Simulation summary

With r²SCAN+D3(BJ)-ATM, we obtain for neutral V_Zr in Al3Cu2RhZr3 [P31m, No. 157] (27-atom cell, μi = μi(pure element)) a formation enthalpy of 4.1 eV. With HSE06, we obtain for Bi_Hg (next to 1 S and 3 Se) in ordered Cd0.25Hg0.75S0.75Se0.25 [R3m, No. 160] (site fraction 1/12) a computed largest gap near EF of 0.522 eV and a computed energy gap between occupied and unoccupied states of 0.000 eV. Calculations on a sheet of Br6Ca2Mn with r2SCAN yield a computed largest gap near EF of 3.214 eV and a computed energy gap between occupied and unoccupied states of 3.214 eV. Calculations on ordered Sr0.5Ca0.5Sn3 [R-3m, No. 166] with r2SCAN yield a D(E) averaged from about 0.4 eV below to about 0.4 eV above EF of 0.407 states/eV per atom. With MS1, we obtain for BaBiPt [P-6m2, No. 187] a D(E) averaged from about 0.4 eV below to about 0.4 eV above EF of 0.647 states/eV per atom. Calculations on Ti_W in N3Ta2W [P3, No. 143] (site fraction 1/6) with r2SCAN yield a D(E) averaged from about 0.4 eV below to about 0.4 eV above EF of 0.314 states/eV per atom. Calculations on Na2LaYTe2S2 [P2/m] with vdW-DF2 yield a polycrystalline shear modulus in the Voigt-Reuss-Hill approximation of 19.24 GPa, an E_VRH of 47.66 GPa, a Voigt-Reuss-Hill Poisson ratio ν_VRH of 0.238, a polycrystalline longitudinal elastic wave velocity vl of 3.770 km s⁻¹, a vt (polycrystal) of 2.209 km s⁻¹ and a Debye temperature ΘD from the average sound velocity of 231.6 K. Calculations on neutral V_Nb in Bi3NbO7 [C222_1, No. 20] (44-atom cell, μi = μi(pure element)) with r²SCAN+D3(BJ) yield a formation enthalpy of 13.3 eV. Calculations on PdRh2Ti3(101) surface [P4/mmm, No. 123] (11.2-Å-thick slab) with HSE12s yield a work function of 3.8 eV. With HSE06, we obtain for Bi2O2Sr2Te3(010) surface [C2/m, No. 12] (4.2-Å-thick slab) an electron affinity of 3.0 eV. Calculations on F5NaORb2Zr(100) surface [I4mm, No. 107] (12.3-Å-thick slab) with HSE06 yield an electron affinity of 1.5 eV. Calculations on the (010) surface of AuGaTe3 [P-1] (19.2 Å film) with mBEEF yield an electron affinity of 4.8 eV. Calculations on As2CrMo(010) surface [Pmc2_1, No. 26] (12.5-Å-thick slab) with HSEsol (remark: doubtful: it includes the strain energy of another functional's geometry) yield a γ_surf of 2.6 J/m². With HSE06, we obtain for Au3S2Se2Ta [Cmm2, No. 35] a bulk modulus of 33 GPa. Calculations on Pb5Se7Sn2(010) surface [C2/m, No. 12] (13.4-Å-thick slab) with PBEsol yield a γ_surf of 0.3 J/m². With LDA, we obtain for Mn substituting for Cu in CuBC4N4 [P-43m] (1 in 4) a net spin magnetisation per cell of 4 μB and a maximum spin magnetic moment on a single atom of 3.536 μB. Calculations on Sn_In (10-fold site) in BaIn9Ir2 [P6/mmm, No. 191] (site fraction 1/18) with MACE-MPA-0 (machine-learned potential) yield a ΔE_sub of 0.0 eV. Calculations on Zn_Ti in tausonite (O3SrTi) (site fraction 1/8) with r2SCAN (remark: doubtful: the moment doesn't fit the electron count, so bands are partly filled on this k-mesh) yield a net spin magnetisation per cell of 1.404 μB and a maximum spin magnetic moment on a single atom of 0.158 μB. With HSE06, we obtain for the (10-10) surface of TiIrP [P-62m] (5.4 Å film) (remark: doubtful) a work function of 4.3 eV. Calculations on a neutral Se vacancy (site 2 of 4) in WVS2Se2 [P1] (24-atom cell) with r²SCAN+SOC yield a D(E) averaged from about 0.4 eV below to about 0.4 eV above EF of 0.427 states/eV per atom. Calculations on ordered W0.5Mo1.5C [P2, No. 3] with LDA yield a D(E) averaged from about 0.4 eV below to about 0.4 eV above EF of 0.553 states/eV per atom. Calculations on Cr substituting for W (next to 6 Te) in W2Mo2STe7 [P3m1] (1 in 6) with rVV10 yield a computed energy gap between occupied and unoccupied states of 0.075 eV. Calculations on AgAuO4Pd2 [P2/m, No. 10] with TM yield a computed energy gap between occupied and unoccupied states of 0.000 eV. Calculations on S_O (1-fold site) in Bi2O5Ti [Cmc2_1, No. 36] (site fraction 1/20) with LDA (remark: doubtful: it includes the strain energy of another functional's geometry) yield a ΔE_sub of 3.0 eV. With r2SCAN, we obtain for Fe_Be (next to 10 Be, 1 Ni and 3 Zn) in Be6NiZn [R-3m, No. 166] (site fraction 1/24) a ΔE_sub of 0.4 eV. Calculations on neutral V_Ga (site 5 of 5) in Ag3Ga9Sr [P-1, No. 2] (26 atoms per supercell) with r2SCAN yield an avg. 1NN radial relaxation around the defect (+ outward, − inward) of -0.077 Å and a largest host-atom relaxation distance of 0.350 Å. With r²SCAN+rVV10, we obtain for neutral V_Ta (site 1 of 2) in MoSe4Ta2Te2 [P3m1, No. 156] (36 atoms per supercell) (remark: doubtful: the cells may differ in a second way, such as a distortion that only some of them made, so their differences needn't come from the stated change) a D(E) averaged from about 0.4 eV below to about 0.4 eV above EF of 0.515 states/eV per atom. Calculations on Te_Sb (next to 5 In and 1 Sb) in AsIn3Sb2 [C2/m, No. 12] (site fraction 1/8) with vdW-DF-cx yield a D(E) averaged from about 0.4 eV below to about 0.4 eV above EF of 0.406 states/eV per atom. Calculations on Au_Pt (next to 2 Ag and 10 Pt) in Ag3Pt13 [P-6m2, No. 187] (site fraction 1/26) with PET-OMat-S (machine-learned potential) yield a ΔE_sub of 0.1 eV. With r2SCAN, we obtain for Cl5Fr2MoO(100) surface [I4mm, No. 107] (10.9-Å-thick slab) an E_vac − E_VBM of 5.8 eV. Calculations on Cl4Cs2CuI2Mn [Fmmm, No. 69] with TM (remark: doubtful: it includes the strain energy of another functional's geometry) yield an energy relative to the composition-weighted average of Cs2CuMnCl6 and Cs2CuMnI6 in their I4/mmm forms of 37.85 meV/atom. Calculations on Hf2Zr3C5 [C2/m] with r2SCAN yield a unit-cell edge length a of 10.98 Å, a b of 3.312 Å, a c-axis length of 8.111 Å, a mass density of 8.934 g/cc, a nearest-neighbor distance averaged over all atoms of 2.331 Å and a conventional-cell β of 119.5 deg.